| formula | functional | remark | rate constant k(25 °C) per path for hops along the step's lower edge [s⁻¹] | rate constant k(100 °C) per path for hops along the step's lower edge [s⁻¹] | rate constant k(250 °C) per path for hops along the step's lower edge [s⁻¹] | rate constant k(400 °C) per path for hops along the step's lower edge [s⁻¹] |
|---|---|---|---|---|---|---|
| stepped Rh(100) surface with a single W adatom at a close-packed step | transition-state theory on PBEsol | the same calculation in r2SCAN+rVV10 missed its lab check on barriers; the adatom is metastable, as it's lower once it enters or rearranges the surface | 4.3e-06 | 0.017 | 220 | 42000 |
| a single Nb adatom at a B step (with a triangular microfacet) of Pt(111) | transition-state theory on r2SCAN+rVV10 with PBEsol's prefactor | this method missed its lab check on barriers; the adatom is metastable, as it's lower once it enters or rearranges the surface; the slab's magnetism may be an artefact | 44 | 6400 | 1.8e+06 | 4.2e+07 |
| isolated Ir adatom at the A-type step (square microfacet) of Re(0001) | transition-state theory on r2SCAN+rVV10 | this method missed its lab check on barriers | 1.6e-11 | 8.1e-07 | 0.18 | 170 |
| a single Pt adatom at an A step (with a square microfacet) of Cu(111) | transition-state theory on RPBE with r2SCAN+rVV10's prefactor | the same calculation in r2SCAN+rVV10 missed its lab check on barriers; the adatom is metastable, as it's lower once it enters or rearranges the surface | 28000 | 1.1e+06 | 7.6e+07 | 7.8e+08 |
| a single Cr adatom at a B step (with a triangular microfacet) of Au(111) | transition-state theory on r2SCAN+rVV10 | this method missed its lab check on barriers | 1.4e+07 | 1.6e+08 | 2.5e+09 | 1.1e+10 |
| stepped Ni(100) surface with a single Mg adatom at a close-packed step | transition-state theory on r2SCAN+rVV10 with RPBE's prefactor | this method missed its lab check on barriers | 2.2e+08 | 1.5e+09 | 1.4e+10 | 4.8e+10 |
| single Nb adatom at a close-packed step of fcc Co(100) | transition-state theory on r2SCAN+rVV10 with RPBE's prefactor | this method missed its lab check on barriers; the adatom is metastable, as it's lower once it enters or rearranges the surface | 3.7e+08 | 2.1e+09 | 1.5e+10 | 4.6e+10 |
| isolated Sn adatom at the A-type step (square microfacet) of Pd(111) | transition-state theory on PBEsol | the same calculation in r2SCAN+rVV10 missed its lab check on barriers | 220000 | 5.9e+06 | 2.5e+08 | 2e+09 |
| stepped Nb(110) surface with a single In adatom at a close-packed step | transition-state theory on r2SCAN+rVV10 with PBEsol's prefactor | this method missed its lab check on barriers; the slab's magnetism may be an artefact | 3.1e+07 | 2.8e+08 | 3.5e+09 | 1.4e+10 |
| a single W adatom at an A step (with a square microfacet) of Os(0001) | transition-state theory on RPBE with r2SCAN+rVV10's prefactor | the same calculation in r2SCAN+rVV10 missed its lab check on barriers | 5.9e-13 | 5.6e-08 | 0.026 | 37 |
| a single Cr adatom at an A step (with a square microfacet) of Ru(0001) | transition-state theory on r2SCAN+rVV10 with PBEsol's prefactor | this method missed its lab check on barriers; functionals disagree on its spin; the slab's magnetism may be an artefact | 23000 | 1.1e+06 | 8.8e+07 | 1e+09 |
| isolated Bi adatom at the A-type step (square microfacet) of Ti(0001) | transition-state theory on r2SCAN+rVV10 with PBEsol's prefactor | this method missed its lab check on barriers | 2.3e+08 | 1.3e+09 | 8.9e+09 | 2.6e+10 |
| a single Ag adatom at a close-packed step of Al(100) | transition-state theory on r2SCAN+rVV10 | this method missed its lab check on barriers | 390000 | 9.5e+06 | 3.6e+08 | 2.7e+09 |